Q: What does HISS give for Co₂NiP₆Si₃ (C2) (remark: doubtful)?
A: The computed smallest direct gap is 0.862 eV.

Q: What does HLE17 give for Ba₂O₆PdZr (Fm-3m)?
A: The computed smallest direct gap is 1.177 eV.

Task: estimate the rSCAN result for AgCaSe₄SrY (P2/m) ((001) biaxial strain, ε = -0.8%).
Answer: computed smallest direct gap 1.660 eV

Q: What does DD-RSH-CAM give for ordered Sn₀.₅Ge₀.₅Se₀.₇₅Te₀.₂₅ (Pm) (+1.5% [010] uniaxial strain)?
A: The computed smallest direct gap is 0.923 eV.

Q: What does HSE06 give for Ag2ZnSiS4 (Pc) (-2% uniaxial strain along [001])?
A: The computed smallest direct gap is 3.066 eV, the energy relative to the unstrained cell is 1.494 meV/atom and the uniaxial stress, positive in tension is -1.103 GPa.
Experimentally, unstrained Ag2ZnSiS4 (Pc) has an optical gap of 3.28 eV.

Q: What does SCAN give for AsBr₆Li₂Rb (R-3)?
A: The computed smallest direct gap is 3.506 eV.

Task: estimate the r2SCAN result for Al₂BaSe₆Si (P1) ((010) biaxial strain, ε = -1.2%).
Answer: computed smallest direct gap 2.879 eV

Task: estimate the DD-r²SCANH result for Ge₂NiPtTi₂ (R3m) (-2% [0001] uniaxial strain).
Answer: computed smallest direct gap 1.599 eV

Task: estimate the OFR2 result for MgZnTe2 (Pmc21) (+2.4% biaxial strain in the (100) plane, other dimensions held).
Answer: computed smallest direct gap 1.705 eV

Task: estimate the HSE06 result for CaMgS₂ (R-3m).
Answer: computed smallest direct gap 4.680 eV

Task: estimate the HSE06 result for AgF₆HfK (P312).
Answer: computed smallest direct gap 5.420 eV, shear modulus (Hill average) 8.35 GPa, Young's modulus (Hill average) 22.07 GPa, elastic constant C11 43.20 GPa, elastic constant C12 27.29 GPa and elastic constant C13 13.18 GPa

Task: estimate the vdW-DF2 result for ordered Cd₀.₇₅Zn₀.₂₅S (P-43m).
Answer: computed smallest direct gap 0.795 eV